Calculated properties

At the AM05 level, Ti5Ge [Cmmm] shows a near-Fermi-level density of states (DOS, window half-width ≈ 0.4 eV) of 1.300 states/eV per atom.